Simulation summary

Q: What does DFT-HSE06 give for the (11-20) facet of BaAuGe (P-6m2, No. 187) (6.7 Å thick) (remark: doubtful: it includes the strain energy of another functional's geometry)?
A: The surface energy is 0.7 J/m².

Q: What does SevenNet-0+D3(BJ) (machine-learned potential) give for the (010) facet of Sr<sub>2</sub>HfPbO<sub>6</sub> (P2<sub>1</sub>/c, No. 14) (8.8 Å thick)?
A: The surface energy is 1.2 J/m².

Task: estimate the MS0 result for the (010) facet of CaLaNiCu (Amm2, No. 38) (5.9 Å thick) (remark: doubtful: it includes the strain energy of another functional's geometry).
Answer: surface energy 1.0 J/m²

Q: What does r2SCAN+SOC give for the (11-20) facet of Mg<sub>3</sub>Hf<sub>2</sub> (R-3m, No. 166) (11.1 Å thick) (remark: doubtful: it includes the strain energy of another functional's geometry)?
A: The surface energy is 1.4 J/m².

Q: What does DFT-PBEsol give for the (11-20) facet of Cs<sub>4</sub>KH<sub>5</sub> (R-3m, No. 166) (4.3 Å thick)?
A: The surface energy is 0.2 J/m².

Task: estimate the DFT-PBEsol result for the (100) facet of In<sub>2</sub>GaAsSb<sub>2</sub> (I-4m2, No. 119) (8.8 Å thick).
Answer: surface energy 0.5 J/m²

Q: What does DFT-PBEsol give for the (10-11) surface of Fe4Ni (R-3m) (8.4 Å film)?
A: The surface energy is 3.2 J/m².

Q: What does DFT-HSE06 give for the (100) facet of BeHg<sub>3</sub>S<sub>4</sub> (I-42m, No. 121) (8.4 Å thick)?
A: The surface energy is 0.5 J/m².

Task: estimate the DFT-PBEsol result for the (010) surface of AgBi2S3Cl (P21/m) (6.0 Å film).
Answer: surface energy 0.5 J/m²

Task: estimate the DFT-PBEsol result for the (110) surface of La5AgIn4 (P4/mmm) (5.2 Å film).
Answer: surface energy 0.8 J/m²

Task: estimate the DFT-PBEsol result for the (10-10) facet of TiAl<sub>2</sub> (P6<sub>3</sub>/mmc, No. 194) (8.8 Å thick).
Answer: surface energy 1.7 J/m²

Q: What does DFT-HSE06 give for the (110) facet of KLiMgO<sub>2</sub> (C2/m, No. 12) (9.5 Å thick)?
A: The surface energy is 1.2 J/m².

Q: What does DFT-PBEsol give for the (100) facet of CaRh<sub>2</sub>GeP (I4mm, No. 107) (6.0 Å thick)?
A: The surface energy is 1.5 J/m².

Q: What does DFT-r2SCAN give for the (110) facet of Ti<sub>3</sub>GaC (C2/m, No. 12) (5.9 Å thick)?
A: The surface energy is 2.5 J/m².

Q: What does DFT-HSE06 give for the (110) surface of V2MoPd (P4/mmm) (10.8 Å film) (remark: doubtful: it includes the strain energy of another functional's geometry)?
A: The surface energy is 2.2 J/m².

Q: What does r2SCAN+D3(BJ) give for the (11-20) surface of RbGaPH (P3m1) (3.9 Å film)?
A: The surface energy is 0.5 J/m².

Q: What does DFT-PBEsol give for the (110) facet of Au<sub>5</sub>Ag<sub>4</sub>Zn<sub>4</sub> (I4/m, No. 87) (7.1 Å thick)?
A: The surface energy is 1.2 J/m².

Q: What does DFT-r2SCAN give for the (110) facet of La<sub>4</sub>PdAg<sub>3</sub> (P4/mmm, No. 123) (13.2 Å thick)?
A: The surface energy is 0.8 J/m².

Task: estimate the MACE-MPA-0 (machine-learned potential) result for the (110) facet of CoCu<sub>2</sub>Al<sub>4</sub> (C2/m, No. 12) (7.9 Å thick).
Answer: surface energy 1.2 J/m²

Q: What does DFT-PBEsol give for the (001) facet of Na<sub>2</sub>HgF<sub>4</sub> (C2/m, No. 12) (15.3 Å thick)?
A: The surface energy is 0.2 J/m².

Task: estimate the DFT-r2SCAN result for the (110) facet of Sc<sub>5</sub>Co<sub>4</sub>Pd (P4/mmm, No. 123) (8.7 Å thick).
Answer: surface energy 1.8 J/m²

Task: estimate the DFT-HSE06 result for the (100) surface of BaCu2GaS4 (I-42m) (6.3 Å film) (remark: doubtful: it includes the strain energy of another functional's geometry).
Answer: surface energy 0.3 J/m²

Task: estimate the PET-OMat-S+D3(BJ) (machine-learned potential) result for the (010) facet of PbCd<sub>2</sub>SeTe<sub>2</sub> (Cm, No. 8) (4.5 Å thick).
Answer: surface energy 0.3 J/m²

Task: estimate the DFT-PBEsol result for the (001) facet of Cu<sub>2</sub>HfSSe<sub>2</sub> (C2/m, No. 12) (6.6 Å thick).
Answer: surface energy 0.4 J/m²

Q: What does r2SCAN+D3(BJ) give for the (001) facet of RbBS<sub>3</sub> (P2<sub>1</sub>/c, No. 14) (11.2 Å thick)?
A: The surface energy is 0.5 J/m².

Q: What does HISS+SOC give for the (100) facet of La<sub>2</sub>AgCu (Pmn2<sub>1</sub>, No. 31) (4.7 Å thick) (remark: doubtful: it includes the strain energy of another functional's geometry)?
A: The surface energy is 0.9 J/m².

Task: estimate the PET-OMAD-S (machine-learned potential) result for the (11-20) facet of Pb<sub>4</sub>GeTe<sub>5</sub> (R-3m, No. 166) (8.9 Å thick).
Answer: surface energy 0.3 J/m²

Q: What does DFT-HSE06 give for the (110) facet of CdHgTe<sub>2</sub> (I-42d, No. 122) (13.8 Å thick)?
A: The surface energy is 0.2 J/m².

Q: What does DFT-PBEsol give for the (110) surface of Sc3Zn2Ga (P4/mmm) (4.7 Å film)?
A: The surface energy is 1.5 J/m².

Task: estimate the DFT-r2SCAN result for the (110) surface of VW8 (I4/mmm) (6.6 Å film).
Answer: surface energy 3.6 J/m²

Task: estimate the HSE12s result for the (010) facet of In<sub>3</sub>GaNAs<sub>3</sub> (Cm, No. 8) (8.1 Å thick) (remark: doubtful: it includes the strain energy of another functional's geometry).
Answer: surface energy 0.4 J/m²

Q: What does r2SCAN+SOC give for the (100) facet of PdAu<sub>4</sub>Ag<sub>3</sub> (I4/mmm, No. 139) (6.1 Å thick) (remark: doubtful: it includes the strain energy of another functional's geometry)?
A: The surface energy is 1.2 J/m².